Simulation summary

According to r²SCAN+rVV10, the reaction Si-H* + Ta(NMe2)5 → Si-NMe2* + TaH(NMe2)4 (ligand's swap with surface hydrogen) on H-terminated Si(100)-(2×1) with one H per dimer atom (1.18 nm² cell) (remark: its k-points omit Γ, so the gap may be too wide) has a calculated thin-slab band gap including surface states before the reaction of 1.69 eV, a calculated E_gap (thin slab, incl. surface states, TS) of 1.57 eV and a calculated energy gap of the reacted thin slab including surface states once any gaseous product has left of 1.59 eV.